DFT results

According to DD-PBE0 on HSE06 geometries, the Ti interstitial in GaN (gallium nitride) (charge +3, spin 1/2, about Cs symmetry, nucleus: Ga with 4 N at 1.91 to 2.01 Å, 2.81 Å from the atom with the most spin) has a ⁶⁹Ga quadrupole coupling constant of 24.9 MHz and a ∫(ρ↑ − ρ↓) dV over the atom's Voronoi cell of 0.007 electrons.